DFT results

crystal  symmetry  case  theory  remark  result
aqueous cleavage of the Si-O bond of Si(CH2Cl)(OH)2-OSiH3 (a cluster model of a low-k film or a silane's monolayer) by HF2⁻  -  explicit solvation by 3 further H2O, 1 mol dm⁻³ etchant, by an associative mechanism  LC-ωPBE-D3(BJ)/SMD//B3LYP-D4  this method missed its lab check  relative Gibbs energy of the pre-reactive complex (25 °C, separated reactants as zero) 15.2 kJ/mol; free energy of TS1 (Si–F formation with H transfer) relative to the isolated reactants at 25 °C 58.9 kJ/mol; ΔG_IM relative to the sum of the isolated reactants (adduct intermediate, T = 25 °C) 40.3 kJ/mol; ΔG_TS2 (Si-O breaking + H transfer, T = 25 °C, relative to the free reactants) 61.6 kJ/mol; Gibbs free energy of the product complex relative to the separated reactants at 25 °C 25.7 kJ/mol
the gas-phase reaction BiCl2(hmds) → BiCl2 + hmds  -  hmds: bis(trimethylsilyl)amido  a collision-limit estimate on ωB97M(2)//PBE0-D3(BJ)  not checked against measurements  log10 of the upper limit to the high-pressure-limit rate constant (s⁻¹) at 200 °C -9.3; log10 of the upper limit to the high-pressure-limit rate constant (s⁻¹) at 300 °C -4.1; log10 of the upper limit to the high-pressure-limit rate constant (s⁻¹) at 400 °C -0.4
clean W(110) surface  -  MoF6 adsorbed on a full inhibitor layer of trimethoxy(propyl)silane (bound by Si(nPr)(OMe)3 → SiC5H13O2* + CH2O* + ½ H2; 2.0 per nm²), surface cell area 1.48 nm²  r2SCAN+rVV10  the adsorbed precursor is ionized, so this holds only at about one per cell  minimum F(molecule)–H(inhibitor) distance 2.00 Å; h(Mo) of the precursor above the uppermost heavy atom of the unperturbed layer -0.4 Å; Bader net charge of the adsorbate -0.98 e
substitution of NH3 for H2O in aqueous [Cu(NH3)3(H2O)2]²⁺ to form [Cu(NH3)4(H2O)]²⁺  -  -  ωB97M-V/SMD//B3LYP-D4 with 12 explicit outer waters  this method missed its lab check; the method's mean absolute error on like measurements is 1.8 log units  log₁₀ K_bind (25 °C) 3.5; standard reaction free energy ΔG° at 25 °C -20.2 kJ/mol
dissociation of CH3CH* into CH3* and CH* on Mo/N-terminated β-Mo2N(001)  -  -  RPBE//rev-vdW-DF2  not checked against measurements  ΔE_rxn (species adsorbed separately) -0.54 eV
wurtzite-type AlN with zinc substituted on 16.7% and vanadium on 8.33% of the cation sites  -  0 GPa, one Al36Zn8V4N48 quasirandom supercell, lowest of the unconstrained ferroelectric switching paths found, 48 formula units  HSE06 on r2SCAN+rVV10 geometries  not checked against measurements  ΔE_sw (switching barrier) 85.2 meV per formula unit
amorphous SiO2  -  one N2 molecule, at one cell's bottleneck, in a ring of 7 Si and 7 O atoms, centred 2.23 Å from the nearest atom of the undisturbed glass, closest contact N to O 2.54 Å  r2SCAN+rVV10  not checked against measurements; a learned potential made the glass  activation energy of permeability (peak of the lowest-barrier path across the glass, gas-phase reference) 0.79 eV; E_a for diffusion (highest transition state on the easiest route through the glass vs. the most stable site) 1.05 eV; change in the permeation barrier due to zero-point motion 0.06 eV
diamond cubic elemental silicon  -  Mn_i defect, charge +1, spin 2, about C3v symmetry, nucleus: Si with 4 Si at 2.36 to 2.41 Å and 1 Mn at 2.73 Å, 2.73 Å from the atom with the most spin, mean of 3 alike  PBEsol on HSE06 geometries  -  net unpaired spin inside the atomic Voronoi polyhedron 0.043 electrons
O vacancy near the interface of HfO2/SiO2 on Si(001)  -  0.1 Å into the amorphous HfO2 from interface 2, the first interface of SiO2 with HfO2, total charge +1, reaction: H in the O vacancy → the vacancy + H on a nearby anion  r2SCAN + transition-state theory with a kT/h prefactor  one path at one site in one model; not checked against measurements  common logarithm of the forward rate coefficient in s⁻¹, with zero-point correction, at 125 °C -11.2; common logarithm of the forward rate coefficient in s⁻¹, with zero-point correction, at 400 °C -1.1
bare TiN(100) surface  -  reaction [C2H3O2]* + MoOF4 → F* + [C2H3O2]MoOF3* at a full inhibitor layer of acetic acid (bound by AcOH → C2H3O2* + ½ H2; 5.6 per nm²), 1.78 nm² supercell, gas pressure 10 Pa  transition-state theory on rev-vdW-DF2//r2SCAN+rVV10  not checked against measurements; each molecule is taken to wait as the bound ion; its electronic state is in doubt; the adsorbed precursor is ionized, so this holds only at about one per cell; with estimated vibrations  Arrhenius activation energy at 400 °C, relative to the adsorbed state 0.72 eV; base-10 logarithm of the unimolecular rate constant from the adsorbed state in s⁻¹ at 400 °C 5.4; log10 of the site-normalised forward rate (s⁻¹) at 400 °C, reverse step neglected 0.5
aqueous cleavage of the Sn-O bond of Sn(OH)3-OGa(OH)2(H2O) (a cluster model of an oxide of In, Ga, Zn or Sn, such as IGZO or ITO) by H2O2 (keeping its O-O bond)  -  explicit solvation by 3 further H2O, 1 mol dm⁻³ etchant, mechanism in which the metal first coordinates the new ligand  ωB97M-V/SMD//B3LYP-D4  this method missed its lab check; the metal has fewer neighbors than in many solids, so may react far more easily than its film; the metal may hold too few waters; ωB97M-V's barriers on metals are below measured ones; forms with a further bridge, which can be much lower, were left out  activation free energy at 25 °C (largest rise from the reactants or any earlier minimum) 52.2 kJ/mol; log10 of the pseudo-first-order Eyring rate constant per bond in s⁻¹ at 25 °C and 1 mol/L etchant 3.7
Zn(C2H5)2F* dissociation into Zn(C2H5)F* and C2H5* on Mo(110)  -  -  rev-vdW-DF2  this method puts whole depositions too far uphill; a bond is so stretched that an adsorbate may be little more than its pieces  ΔE_rxn (species adsorbed separately) -0.64 eV
hydroxylated alpha-phase Al2O3 (0001) with 15.3 × 10¹⁴ bridging OH groups per cm²  -  Hf atom (in Br3Hf; bonded to 3 Br, and to 3 O of the surface) of the adsorbed product of the step O-H* + HfBr4 → O-HfBr3* + HBr, θ = 0.73 nm⁻²  HSE06 ΔSCF on r2SCAN+rVV10 geometries  its lab check passed, but had no case like this; its calibration, in a metal, may not carry over; the product may have lower forms; less sure for a transition metal in a compound  Hf 4f7/2 BE (vs. E_vac of the adsorbate-free surface, one-point calibration to experiment) 21.03 eV
hafnon (hafnium(IV) silicate)  -  H_i defect, global-minimum configuration found for each charge state  DD-r2SCAN  not checked against measurements  relaxation volume (charge state +1, electron reservoir at the VBM) 1.8 Å3; relaxation volume for q = +1, E_F at the CBM 5.7 Å3; ∂E^f/∂ε_biax, (001) plane, tensile ε > 0, q = +1, E_F = VBM -42 meV/%; dE_f/dε for uniaxial stress ∥ [100] (ε > 0 in tension, q = +1, E_F = E_VBM, min. over orientations) -53 meV/%; max. dE_f/dε over orientations (uniaxial stress ∥ [100], tensile ε > 0, q = +1, E_F = E_VBM) 13 meV/%
MgAuGa  P-62m  crystal structure from r2SCAN  HSE06 + Boltzmann transport with a constant relaxation time  the same calculation in r2SCAN missed its lab check on Hall coefficients for a constant mean free path; the mean Hall coefficient's sign depends on the scattering that is assumed  low-field ordinary Hall constant at 295 K for a field applied along the a direction (positive if hole-like) 0.928 ×10⁻¹⁰ m³/C; normal Hall coefficient at 295 K in a weak magnetic field parallel to c (negative for n-type conduction) 3.07 ×10⁻¹⁰ m³/C; directionally averaged low-field Hall coefficient R_0 at T = 295 K 1.64 ×10⁻¹⁰ m³/C
amorphous InGaZnO4 (cooled at 270 K/ps)  -  Zn atom (bonded to 4 O; 3.75 Å from the defect) at interstitial H (charge -1; as H on metal; nearest metals In at 1.9 Å, In at 1.9 Å, Zn at 2.9 Å, Ga at 3.1 Å and Zn at 3.7 Å)  LAK on r2SCAN geometries  such values missed their lab check; a learned potential made the glass; usually not the lowest form at this charge  zinc-67 quadrupolar coupling C_Q 25.8 MHz
SiN:H (amorphous, H content 20 at.%, model Si44N62H26)  -  reaction Si-H + H2O → Si-OH + H2 of one molecule with one Si-H bond, at one 1.47 Å bond picked as typical, with the attacked Si bonded to 1 H and 3 N, and the leaving H to 1 Si, in the product  r2SCAN+rVV10  the glass is a bond-switching model  attacked-Si Bader charge 3.13 e; net Bader charge on the reacting molecule's O -1.46 e
clean (-111) facet of m-ZrO2  -  etch step *Zr + *OH + HCl(g) → *Zr-Cl + H2O(g) (HCl turning OH into H2O; once the site has reacted with 1 HCl), 1.33 nm² supercell  transition-state theory on ωB97M-V//r2SCAN+rVV10  not checked against measurements; the products lie above the transition state  log10 of the unimolecular rate constant in s⁻¹ at 25 °C, adsorbed state to transition state 11.4; log10 of the unimolecular rate constant in s⁻¹ at 250 °C, adsorbed state to transition state 11.9; log10 of the unimolecular rate constant in s⁻¹ at 600 °C, adsorbed state to transition state 12.1
InP:Bi (F-43m, [Bi] = 1.2×10²¹ cm⁻³, 6.25% of the P sublattice)  -  periodic impurity array (q = 0), undoped r2SCAN+rVV10 latt. params., w/o SOC  TASK on r2SCAN geometries  not checked against measurements  host-band free-carrier density normalised to the dopant density 0.00
gas-phase reaction AlHBr2 → AlBr2 + H  -  -  ωB97M-V//PBE0-D3(BJ)  not checked against measurements  ΔH_r(T = 298 K) 348.7 kJ/mol
the reaction Ru(CH2C(CH)CH2)(CO)3* → Ru(CO)3* + CH2C(CH)CH2* on Ru(0001)  -  -  r2SCAN+rVV10//rev-vdW-DF2  this method puts whole depositions too far uphill; a ligand is bound by another atom than usual  ΔE_rxn (species adsorbed separately) -0.03 eV
gas-phase ion-pair formation e⁻ + SiH(NEt2)2 → SiH(NEt2)⁻ + NEt2⁺ (rearranged) + e⁻  -  -  r2SCAN-D4//ωB97X-D3(BJ)  not checked against measurements  thermochemical threshold E_th(0 K) 7.17 eV
beryllium-doped wurtzite ZnO (41.7% of cation sites)  -  cell relaxed to zero stress, single Zn28Be20O48 SQS, all units switched together via the layered hexagonal phase  r2SCAN+rVV10  not checked against measurements  ΔE_sw (switching barrier) 223.4 meV per formula unit; energy offset of the reversed-polarization state from the starting state, without dopant migration 1.2 meV per formula unit; P_s along c (ΔP/2) 99.7 μC/cm2
clean Ge(001)-(2×1) surface  -  reaction SnH4(g) → SnH3* + H* (dissociative adsorption) at neighbouring atoms of two dimers in one row (bare Ge and bare Ge), 2.56 nm² supercell  r2SCAN+rVV10  not checked against measurements  energy of adsorption before reaction, with negative values for bound states -0.54 eV; reaction energy ΔE, separated reactants → product -1.69 eV